Calculated properties

| crystal | space group | system | theory | remark | defect formation energy [eV] |
|---|---|---|---|---|---|
| TeSe | C2, #5 | neutral O interstitial defect, 36-atom cell, Se-rich | PBE+D3 | doubtful: it includes the strain energy of another functional's geometry | -0.24 |
| GeSi2N4 | P21/m | neutral Si-on-Ge antisite, 28-atom cell, from the pure elements | GGA-PBE | doubtful: it includes the strain energy of another functional's geometry | -2.57 |
| MgZn5O6 | P3m1, #156 | neutral missing Zn atom (site 5 of 5), 36-atom cell, from the pure elements | GGA-PBEsol | - | 5.52 |
| Hf3ZrSe6Te2 | Pm | neutral Se vacancy (site 5 of 6), 24-atom cell, from the pure elements | MACE-MPA-0+D3(BJ) (machine-learned potential) | - | 3.41 |
| Ni3Al5 | C2/m | neutral Ni vacancy (site 1 of 2), 32-atom cell, Al-rich | LDA | doubtful: it includes the strain energy of another functional's geometry | 1.09 |
| NdB6 | Pm-3m, #221 | neutral missing Nd atom, 28-atom cell, B-rich | GGA-PBEsol | doubtful: the run may have ended in a false, metastable or unconverged electronic or spin state | 0.93 |
| BN | I-4m2, #119 | neutral missing N atom, under -2% of biaxial strain in the (001) plane, 32-atom cell, N-rich | PET-OMat-S (machine-learned potential) | - | 5.25 |
| Zn2SnGeO6 | R3, #146 | neutral Ge antisite on the Zn site (site 1 of 2), 40-atom cell, from the pure elements | GGA-PBE | - | 1.91 |
| VWN2 | Imm2, #44 | neutral missing N atom, 32-atom cell, from the pure elements | optB86b-vdW | doubtful: it includes the strain energy of another functional's geometry | 2.48 |
| rocksalt PbSe | - | neutral missing Pb atom, 32-atom cell, Pb-rich | MACE-MPA-0 (machine-learned potential) | - | 1.88 |
| Pt8Ge3Si5 | Pm | neutral Si vacancy (site 1 of 4), 32-atom cell, from the pure elements | MACE-MPA-0 (machine-learned potential) | - | 1.27 |
| Si5GeN8 | Pm, #6 | neutral missing N atom (site 8 of 8), 28-atom cell, from the pure elements | MACE-MPA-0 (machine-learned potential) | - | 4.84 |
| Cd4Se3S | Pm-3m | neutral Se-on-S antisite, 32-atom cell, from the pure elements | GGA-PBE | - | -0.02 |
| Ti4ZnSiC2 | P-6m2, #187 | neutral missing Ti atom (site 1 of 2), 32-atom cell, from the pure elements | GGA-PBE | - | 5.18 |
| In4Se3S | P3m1, #156 | neutral Se antisite on the S site, 32-atom cell, from the pure elements | r²SCAN+rVV10 | doubtful: it includes the strain energy of another functional's geometry | 0.14 |
| TaN | P-62m | neutral Ta vacancy (3-fold site), 36-atom cell, Ta-rich | MACE-MPA-0 (machine-learned potential) | - | 1.49 |
| Sn3SiGe4 | P-43m | neutral Si-on-Sn antisite, 32-atom cell, from the pure elements | GGA-PBE | - | 0.15 |
| alpha-GaN | - | neutral missing N atom, 36-atom cell, Ga-rich | PBE+D3(BJ) | doubtful: it includes the strain energy of another functional's geometry | 2.77 |
| Ge3Si3N8 | Pm, #6 | neutral missing Si atom (site 3 of 3), 28-atom cell, from the pure elements | PBE+D3(BJ) | doubtful: it includes the strain energy of another functional's geometry | 11.13 |
| Ga7PAs5Sb | Cm, #8 | neutral native Sb interstitial, 42-atom cell, from the pure elements | r²SCAN | - | 4.37 |
| HgO | P3221 | neutral O vacancy, under -0.75% of biaxial strain in the (0001) plane, 24-atom cell, Hg-rich | PET-OMAD-S (machine-learned potential) | doubtful: it includes the strain energy of another functional's geometry | 0.58 |
| Hf3ZrO8 | Pmm2, #25 | neutral Li interstitial defect, 24-atom cell, from the pure elements | GGA-PBEsol | - | 2.00 |
| GaAl2As3 | I-4m2 | neutral Ga interstitial, 30-atom cell, from the pure elements | LAK | doubtful: it includes the strain energy of another functional's geometry | 4.15 |
| TaS2 | - | neutral missing S atom in a sheet, 36-atom cell, S-rich | GGA-PBE | doubtful: it includes the strain energy of another functional's geometry | 2.32 |